When monoclinic HgZn₃S₂Se₂ (Pm) (uniaxially strained by +3% along [100], zero transverse strain) is calculated with PBEsol, the calculated band gap is 0.6 eV.

When orthorhombic In₂Al₂As₃Sb (Pmm2) is calculated with evGW0@r2SCAN, the calculated band gap is 1.2 eV.

We ran mTASK on orthorhombic Li₃Sc₃Ag₃Al₂Ga (Imm2) ((001)-plane biaxial strain: -0.5%) and found that its calculated band gap is 0.3 eV.

When Ba2LaNbO6 (R-3) is calculated with DD-PBE0, the calculated band gap is 5.2 eV.

We ran HSE06 on tetragonal Na₂LiPSe₄ (I-4) and found that its calculated band gap is 2.4 eV.

When Hf3C2N (P-3m1) is calculated with r2SCAN-L, the calculated band gap is 0.0 eV.

We ran evGW0@r2SCAN on trigonal Cd₃Sn₃Se₅Te (P3m1) and found that its calculated band gap is 1.1 eV.

When tetragonal Sn₃GeO₈ (P-4m2) (at 10 GPa) is calculated with r2SCAN+D3(BJ)-ATM, the calculated band gap is 2.2 eV.

When trigonal CdZrSeO₆ (P312) (lattice parameters set to CdTiSeO₆ values) is calculated with r2SCAN, the calculated band gap is 2.2 eV.

We ran HSE06 on orthorhombic Cd₄S₃Se (Pmm2) and found that its calculated band gap is 1.9 eV.

When MgPb2I6 (C2/m) (+3% uniaxial strain along [010]) is calculated with HSE06+D3(BJ), the calculated band gap is 3.1 eV.

When cubic IrPdCuGa (F-43m) ((001)-plane biaxial strain: +2%) is calculated with HSEsol+SOC, the calculated band gap is 0.0 eV.